Simulation summary

monoclinic As1 Ga3 Se3 in #8
functional: HSE06+SOC
intrinsic thermopower along the most conductive direction at 900 K: -234 μV/K
undoped Seebeck coefficient along the second-best conducting direction at 900 K: -745 μV/K
900 K undoped thermopower along the axis of third-highest σ: -686 μV/K

orthorhombic O3 W1 in #63
functional: r2SCAN+SOC
a-axis Seebeck coefficient α_a (undoped, T = 900 K): -359 μV/K
Seebeck coefficient along b at zero doping and T = 900 K: -332 μV/K
thermopower S (undoped, c direction, 900 K): -776 μV/K

monoclinic Cd3 S1 Se2 in #9
functional: r2SCAN+SOC
intrinsic Seebeck coefficient at 600 K: -722 μV/K
intrinsic Seebeck coefficient at 900 K: -471 μV/K

RbInTe2 in I4/mcm
functional: HSE06+SOC
intrinsic Seebeck coefficient at 900 K: -511 μV/K

orthorhombic Ca1 O4 Rh2 in #62
functional: r2SCAN+SOC
remark: The undoped crystal's own electrons and holes change the coefficient by 10 μV/K or more up to 10¹⁹ per cm³ at 900 K, and the second set's often at heavier doping and lower temperature too. Those values, of which some even have their sign reversed, hang on the gap, and on giving electrons and holes the same relaxation time. r2SCAN usually makes a gap too narrow. HSE06 gives these bands a gap of 2.76 eV; The holes are so heavy that they may hop rather than move in bands, which the calculation assumes
a-axis Seebeck coefficient α_a (undoped, T = 900 K): -679 μV/K
Seebeck coefficient along b at zero doping and T = 900 K: -545 μV/K
thermopower S (undoped, c direction, 900 K): -624 μV/K

monoclinic As1 In3 Se3 in #8
functional: r2SCAN+SOC
remark: The undoped crystal's own electrons and holes change the coefficient by 10 μV/K or more up to 10¹⁸ per cm³ at 600 K and up to 10¹⁹ at 900 K, and the second set's often at heavier doping and lower temperature too. Those values, of which some even have their sign reversed, hang on the gap, and on giving electrons and holes the same relaxation time. r2SCAN usually makes a gap too narrow. HSE06 gives these bands a gap of 0.91 eV
intrinsic Seebeck coefficient at 300 K: -559 μV/K
intrinsic Seebeck coefficient at 600 K: -273 μV/K
intrinsic Seebeck coefficient at 900 K: -190 μV/K

triclinic P1 S2 Se2 Y1 in #2
functional: r2SCAN+SOC
intrinsic Seebeck coefficient at 900 K: -402 μV/K

tetragonal Al1 P1 Se4 in #112
functional: r2SCAN+SOC
intrinsic Seebeck coefficient at 900 K: -422 μV/K

tetragonal Al1 Cu2 In1 Te4 in #82
functional: r2SCAN+SOC
remark: The undoped crystal's own electrons and holes change the coefficient by 10 μV/K or more up to 10¹⁸ per cm³ at 900 K, and the second set's often at heavier doping and lower temperature too. Those values hang on the gap, and on giving electrons and holes the same relaxation time. r2SCAN usually makes a gap too narrow. HSE06 gives these bands a gap of 1.34 eV
a-axis Seebeck coefficient α_a (undoped, T = 600 K): -337 μV/K
a-axis Seebeck coefficient α_a (undoped, T = 900 K): -209 μV/K
thermopower S (undoped, c direction, 600 K): -179 μV/K
thermopower S (undoped, c direction, 900 K): -36 μV/K

Ag2HgGeSe2S2 in Fmm2
functional: r2SCAN+SOC
remark: The undoped crystal's own electrons and holes change the coefficient by 10 μV/K or more up to 10¹⁸ per cm³ at 300 K, up to 10¹⁹ at 600 K and up to 10²⁰ at 900 K, and the second set's often at heavier doping and lower temperature too. Those values, of which some even have their sign reversed, hang on the gap, and on giving electrons and holes the same relaxation time. r2SCAN usually makes a gap too narrow. HSE06 gives these bands a gap of 0.82 eV
a-axis Seebeck coefficient α_a (undoped, T = 300 K): -158 μV/K
a-axis Seebeck coefficient α_a (undoped, T = 600 K): -46 μV/K
a-axis Seebeck coefficient α_a (undoped, T = 900 K): -18 μV/K
Seebeck coefficient along b at zero doping and T = 300 K: -361 μV/K
Seebeck coefficient along b at zero doping and T = 600 K: -188 μV/K
Seebeck coefficient along b at zero doping and T = 900 K: -147 μV/K

monoclinic Mg2 O8 Pt3 in #12
functional: r2SCAN+SOC
intrinsic Seebeck coefficient at 900 K: -358 μV/K

TmCuGe in P63/mmc
functional: r2SCAN+SOC
remark: The undoped crystal's own electrons and holes change the coefficient by 10 μV/K or more up to 10²¹ per cm³ at 300 K, up to 10²¹ at 600 K and up to 10²¹ at 900 K, and the second set's often at heavier doping and lower temperature too. Those values, of which some even have their sign reversed, hang on the overlap, and on giving electrons and holes the same relaxation time. r2SCAN can close a real gap. In the DFT code and without spin-orbit coupling, HSE06 gives these bands no gap
a-axis Seebeck coefficient α_a (undoped, T = 300 K): -14 μV/K
a-axis Seebeck coefficient α_a (undoped, T = 600 K): -25 μV/K
a-axis Seebeck coefficient α_a (undoped, T = 900 K): -31 μV/K
thermopower S (undoped, c direction, 300 K): -2 μV/K
thermopower S (undoped, c direction, 600 K): -17 μV/K
thermopower S (undoped, c direction, 900 K): -35 μV/K